Calculated properties

Si5Ge3 in P-43m by PBE (remark: doubtful) -> mixing energy relative to Ge and Si in the Fd-3m structure 19.87 meV/atom
ordered Si0.75Ge0.25 in P-4m2, no. 115 by LDA -> mixing energy relative to Ge and Si in the Fd-3m structure 11.73 meV/atom
ordered Si0.25Ge0.75 in P-4m2, no. 115 by PBEsol (remark: doubtful) -> mixing energy relative to Ge and Si in the Fd-3m structure 14.86 meV/atom
ordered Si0.375Ge0.625 in P-43m, no. 215 by PBEsol (remark: doubtful) -> mixing energy relative to Ge and Si in the Fd-3m structure 20.66 meV/atom
zinc-blende Si0.5Ge0.5 in F-43m, no. 216 by PBEsol (remark: doubtful) -> mixing energy relative to Ge and Si in the Fd-3m structure 14.78 meV/atom